Computed values

When Mo4Re (C2/m, no. 12) (-0.5% (001) biaxial strain) is calculated with PET-OMat-S (machine-learned potential), the average volume per atom is 16 Å3/atom.

We ran SevenNet-0 (machine-learned potential) on Sn5S3Te2 (I4/mmm, no. 139) and found that its average volume per atom is 28 Å3/atom.